[r2SCAN meta-GGA] a-InGaZnO4 obtained at a quenching rate of 270 K ps⁻¹, O atom (bonded to 2 In and 2 Ga; 3.32 Å from the defect) at an O vacancy (charge 0; the missing O was bonded to 2 In and 1 Zn; nearest metals Zn at 1.7 Å, In at 1.8 Å, In at 2.3 Å, Ga at 3.2 Å and Ga at 3.2 Å) (remark: not checked against measurements; a learned potential made the glass; with the core hole its sign may differ): initial-state oxygen 1s core-electron binding energy minus its mean value in the film without defects = 0.44 eV, O 1s binding energy shift in the initial-state approximation, relative to the same atom without the defect = -0.01 eV